We ran r²SCAN+rVV10 on AgTe₂ (Pnnm, #58) and found that its interband ε2 at 0.5 eV is 14, its interband ε2 at 0.75 eV is 17, its interband ε2 at 1 eV is 9.6, its interband ε2 at 1.25 eV is 6.0, its interband ε2 at 1.5 eV is 5.8 and its interband ε2 at 2 eV is 8.8.

When La₃Ir₂Ga₉ (Immm, #71) is calculated with r2SCAN meta-GGA, the interband ε2 at 3 eV is 15 and the interband ε2 at 5 eV is 11.

When Hf₃Rh₂Pd (Cmmm, #65) is calculated with r2SCAN meta-GGA, the interband ε2 at 3 eV is 6.6 and the interband ε2 at 5 eV is 13.

We ran r2SCAN meta-GGA on LaAuZnGe₂ (I4̄m2, #119) and found that its interband ε2 at 0.5 eV is 32, its interband ε2 at 0.75 eV is 31, its interband ε2 at 1 eV is 36, its interband ε2 at 1.25 eV is 31, its interband ε2 at 1.5 eV is 26 and its interband ε2 at 2 eV is 20.

When SrCu2Ag (R3m) is calculated with r2SCAN meta-GGA, the interband ε2 at 0.5 eV is 92, the interband ε2 at 0.75 eV is 68, the interband ε2 at 1 eV is 28, the interband ε2 at 1.25 eV is 13, the interband ε2 at 1.5 eV is 7.7 and the interband ε2 at 2 eV is 5.3.

When Ba₃Zn₂In (P4/mmm, #123) is calculated with r2SCAN meta-GGA, the interband ε2 at 3 eV is 3.6 and the interband ε2 at 5 eV is 3.2.

We ran r2SCAN meta-GGA on AgMg₃Se₄ (Pm3̄m, #221) and found that its interband ε2 at 0.5 eV is 12, its interband ε2 at 0.75 eV is 6.8, its interband ε2 at 1 eV is 1.5, its interband ε2 at 1.25 eV is 1.6, its interband ε2 at 1.5 eV is 4.0 and its interband ε2 at 2 eV is 2.2.

We ran r2SCAN meta-GGA on LaAg₅Se₄ (Immm, #71) and found that its interband ε2 at 3 eV is 6.9 and its interband ε2 at 5 eV is 6.9.

We ran r2SCAN meta-GGA on YNiGa₆ (P4/mmm, #123) and found that its interband ε2 at 3 eV is 19 and its interband ε2 at 5 eV is 8.4.

We ran r2SCAN meta-GGA on Li₂Pd₂Cd₂InSn (P4̄m2, #115) and found that its interband ε2 at 0.5 eV is 79, its interband ε2 at 0.75 eV is 27, its interband ε2 at 1 eV is 10, its interband ε2 at 1.25 eV is 7.5, its interband ε2 at 1.5 eV is 6.7 and its interband ε2 at 2 eV is 8.0.

When SrAu₆Bi₂ (Immm, #71) is calculated with r2SCAN meta-GGA, the interband ε2 at 3 eV is 12 and the interband ε2 at 5 eV is 5.2.

We ran r2SCAN meta-GGA on HfWMn₂ (Fm3̄m, #225) and found that its interband ε2 at 3 eV is 31 and its interband ε2 at 5 eV is 12.

We ran r2SCAN meta-GGA on Pd₂Cu₂Ag₇ (C2/m, #12) and found that its interband ε2 at 0.5 eV is 72, its interband ε2 at 0.75 eV is 38, its interband ε2 at 1 eV is 17, its interband ε2 at 1.25 eV is 12, its interband ε2 at 1.5 eV is 11 and its interband ε2 at 2 eV is 11.

We ran r2SCAN meta-GGA on Cu₄GaSn (Cmcm, #63) and found that its interband ε2 at 3 eV is 9.1 and its interband ε2 at 5 eV is 7.4.

When TaRhZn (P6₃/mmc, #194) is calculated with r2SCAN meta-GGA, the interband ε2 at 3 eV is 19 and the interband ε2 at 5 eV is 9.5.

We ran r2SCAN meta-GGA on Sr₃Ni₆Si₂P₄ (Immm, #71) and found that its interband ε2 at 3 eV is 6.4 and its interband ε2 at 5 eV is 6.5.

We ran r2SCAN meta-GGA on Hf2Al (P63/mmc) and found that its interband ε2 at 0.5 eV is 30, its interband ε2 at 0.75 eV is 18, its interband ε2 at 1 eV is 23, its interband ε2 at 1.25 eV is 28, its interband ε2 at 1.5 eV is 24 and its interband ε2 at 2 eV is 16.

When MgAu₅Sb (P4/mmm, #123) is calculated with r2SCAN meta-GGA, the interband ε2 at 0.5 eV is 98, the interband ε2 at 0.75 eV is 60, the interband ε2 at 1 eV is 37, the interband ε2 at 1.25 eV is 21, the interband ε2 at 1.5 eV is 16 and the interband ε2 at 2 eV is 9.6.

When Sr₂MgAu₄Zn₃ (P4̄m2, #115) is calculated with r2SCAN meta-GGA, the interband ε2 at 0.5 eV is 86, the interband ε2 at 0.75 eV is 56, the interband ε2 at 1 eV is 42, the interband ε2 at 1.25 eV is 31, the interband ε2 at 1.5 eV is 24 and the interband ε2 at 2 eV is 14.

We ran r2SCAN meta-GGA on dizirconium carbide (Pnma, #62) and found that its interband ε2 at 0.5 eV is 49, its interband ε2 at 0.75 eV is 42, its interband ε2 at 1 eV is 27, its interband ε2 at 1.25 eV is 22, its interband ε2 at 1.5 eV is 15 and its interband ε2 at 2 eV is 10.

When UNi4Sn (F-43m) is calculated with r2SCAN meta-GGA, the interband ε2 at 3 eV is 20 and the interband ε2 at 5 eV is 12.

We ran r2SCAN meta-GGA on Ni₉InSb₂ (P4/mmm, #123) and found that its interband ε2 at 0.5 eV is 36, its interband ε2 at 0.75 eV is 60, its interband ε2 at 1 eV is 73, its interband ε2 at 1.25 eV is 59, its interband ε2 at 1.5 eV is 42 and its interband ε2 at 2 eV is 19.

We ran r2SCAN meta-GGA on Ba₅Al₅Sn (P6̄m2, #187) and found that its interband ε2 at 3 eV is 15 and its interband ε2 at 5 eV is 4.1.

When ThRhH₆ (R3̄m, #166) is calculated with r2SCAN meta-GGA, the interband ε2 at 3 eV is 1.6 and the interband ε2 at 5 eV is 10.

When La₅Pt₆ (Cmmm, #65) is calculated with r2SCAN meta-GGA, the interband ε2 at 3 eV is 15 and the interband ε2 at 5 eV is 8.6.

We ran r2SCAN meta-GGA on BaMgGaSn2 (I-4m2) and found that its interband ε2 at 0.5 eV is 24, its interband ε2 at 0.75 eV is 28, its interband ε2 at 1 eV is 23, its interband ε2 at 1.25 eV is 20, its interband ε2 at 1.5 eV is 18 and its interband ε2 at 2 eV is 29.

We ran r2SCAN meta-GGA on TaFe₅ (F4̄3m, #216) and found that its interband ε2 at 0.5 eV is 34, its interband ε2 at 0.75 eV is 53, its interband ε2 at 1 eV is 47, its interband ε2 at 1.25 eV is 33, its interband ε2 at 1.5 eV is 35 and its interband ε2 at 2 eV is 31.

We ran r2SCAN meta-GGA on NaAuGe (Imm2, #44) and found that its interband ε2 at 3 eV is 12 and its interband ε2 at 5 eV is 5.2.

When TiRh₂ (Cmmm, #65) is calculated with r2SCAN meta-GGA, the interband ε2 at 3 eV is 31 and the interband ε2 at 5 eV is 8.3.

When SrCa₂ (I4/mmm, #139) is calculated with r2SCAN meta-GGA, the interband ε2 at 3 eV is 1.7 and the interband ε2 at 5 eV is 2.3.

When SrNiPdGa₂ (I4̄m2, #119) is calculated with r2SCAN meta-GGA, the interband ε2 at 0.5 eV is 50, the interband ε2 at 0.75 eV is 25, the interband ε2 at 1 eV is 17, the interband ε2 at 1.25 eV is 17, the interband ε2 at 1.5 eV is 16 and the interband ε2 at 2 eV is 12.

We ran r2SCAN meta-GGA on Zr₆Sb₂As (Amm2, #38) and found that its interband ε2 at 0.5 eV is 39, its interband ε2 at 0.75 eV is 37, its interband ε2 at 1 eV is 31, its interband ε2 at 1.25 eV is 36, its interband ε2 at 1.5 eV is 36 and its interband ε2 at 2 eV is 24.